Calculated properties

[ωB97X-D3(BJ)] gas-phase silylation Pt(MeCp)(CH3)3 + SiH2Cl2 → Pt(SiHCl2)(MeCp)(CH3)2 + CH4: newly formed Pt–Si bond distance in product 1 = 2.25 Å, Mayer's bond order for the new platinum-silicon bond in the first-listed product = 0.91, q_Pt (Hirshfeld, product 1) = 0.40 e, r_H–C (new bond in product 2) = 1.10 Å, Mayer bond order of the new H-C bond in the second product = 1.00